DFT results

Formula  Symmetry  Case  Theory  ΔH_sol(Pd on V site) [eV]  V-site substitutional solution enthalpy of Pd at solute saturation [eV]  Change in supercell volume on replacing one vanadium atom with palladium [Å^3]  Binding energy E_bind of the Pd–vacancy pair (Pd on the V sublattice) [eV]
V2C  P-3m1, #164  single palladium impurity atom  r2SCAN  1.84  2.17  2.2  1.51